Formula	Case	Functional	Mean total intrinsic atomic orbital charge on the outer waters [e]
C2H6O2 in an aqueous medium	singlet, protonated at alcohol O ×2; ligand, in any protonation state: ethylene glycol	ωB97M-V/SMD//B3LYP-D4 with 12 explicit outer waters	-0.04
aqueous-phase C3H11N2⁺	singlet, protonated at amine N; ligand, in any protonation state: 1,3-diaminopropane	ωB97M-V/SMD//B3LYP-D4 with 12 explicit outer waters	0.03
[Ge(OH)(H2O)2]⁺(aq)	trigonal pyramidal, spin multiplicity 1	ωB97M-V/SMD//B3LYP-D4 with 12 explicit outer waters	0.40
doubly charged C2H6O7P2 anion in the aqueous phase	singlet, protonated at alcohol O and phosphoryl O ×2; ligand, in any protonation state: 1-hydroxyethane-1,1-diphosphonate	ωB97M-V/SMD//B3LYP-D4 with 12 explicit outer waters	-0.49
aqueous CHN4⁻	singlet; ligand, in any protonation state: tetrazolate	ωB97M-V/SMD//B3LYP-D4 with 12 explicit outer waters	-0.38
aqueous [PO4]³⁻ ion	tetrahedral configuration, multiplicity 1	ωB97M-V/SMD//B3LYP-D4 with 12 explicit outer waters	-1.07
aqueous [Co(OH)3(H2O)2]⁻ ion	trigonal bipyramidal, quartet	ωB97M-V/SMD//B3LYP-D4 with 12 explicit outer waters	-0.51
water-solvated anion HSO4⁻	singlet, protonated at sulfuryl O; ligand, in any protonation state: sulfate	ωB97M-V/SMD//B3LYP-D4 with 12 explicit outer waters	-0.11
aqueous species Co(OH)4²⁻	tetrahedral, quartet	ωB97M-V/SMD//B3LYP-D4 with 12 explicit outer waters	-0.84
aqueous [Fe(OH)2(H2O)4]⁺	octahedral, sextet	ωB97M-V/SMD//B3LYP-D4 with 12 explicit outer waters	0.24
aqueous-phase C6H16NO3⁺	singlet, protonated at alcohol O ×3 and amine N; ligand, in any protonation state: triethanolamine	ωB97M-V/SMD//B3LYP-D4 with 12 explicit outer waters	0.02
[Au(OH)(H2O)] in aqueous solution	linear complex, total spin 0	ωB97M-V/SMD//B3LYP-D4 with 12 explicit outer waters	0.01